AlNi₆Zr₂ (P-3m1, trigonal)
functional: r2SCAN
resistivity times mean free path along worst axis: 17.0 ×10⁻¹⁶ Ω m²

CoSi (C2/m, monoclinic)
functional: r2SCAN
resistivity times mean free path along worst axis: 50.4 ×10⁻¹⁶ Ω m²

BiGaMg₁₄ (Amm2, orthorhombic)
functional: r2SCAN
resistivity times mean free path along worst axis: 16.7 ×10⁻¹⁶ Ω m²

MnFe2Co3 (P4/mmm)
functional: r2SCAN
resistivity times mean free path along worst axis: 20.0 ×10⁻¹⁶ Ω m²
spin polarisation of current: 99 %

AlGa₄Mn (I4/mcm, tetragonal)
functional: r2SCAN
resistivity times mean free path along worst axis: 25.3 ×10⁻¹⁶ Ω m²

NbYSi (I4/mmm, tetragonal)
functional: r2SCAN
resistivity times mean free path along worst axis: 37.7 ×10⁻¹⁶ Ω m²

AlZn₃Ag₄La₂ (P-4m2, tetragonal)
functional: r2SCAN
resistivity times mean free path along worst axis: 24.0 ×10⁻¹⁶ Ω m²

CdPd₂Dy₂ (P4/mbm, tetragonal)
functional: r2SCAN
resistivity times mean free path along worst axis: 16.4 ×10⁻¹⁶ Ω m²

ordered Ta₀.₈₇₅Nb₀.₁₂₅ (I4/mmm, tetragonal)
functional: r2SCAN
resistivity times mean free path along worst axis: 5.83 ×10⁻¹⁶ Ω m²

Sc6PdAu5 (Cmmm)
functional: r2SCAN
resistivity times mean free path along worst axis: 15.3 ×10⁻¹⁶ Ω m²

Au₂Mg₄Ge (R-3m, rhombohedral)
functional: r2SCAN
resistivity times mean free path along worst axis: 16.8 ×10⁻¹⁶ Ω m²

TaAlBiO₆ (P312, trigonal)
functional: r2SCAN
resistivity times mean free path along worst axis: 28.5 ×10⁻¹⁶ Ω m²

Au₅Rh₂Ba₁₂ (C2/m, monoclinic)
functional: r2SCAN
resistivity times mean free path along worst axis: 57.7 ×10⁻¹⁶ Ω m²

AlRuTi (Cmcm, orthorhombic)
functional: r2SCAN
resistivity times mean free path along worst axis: 23.3 ×10⁻¹⁶ Ω m²

IrCa₂C₂ (P-3m1, trigonal)
functional: r2SCAN
resistivity times mean free path along worst axis: 35.8 ×10⁻¹⁶ Ω m²

Ga₂Pd₉Zr (P4/mmm, tetragonal)
functional: r2SCAN
resistivity times mean free path along worst axis: 20.6 ×10⁻¹⁶ Ω m²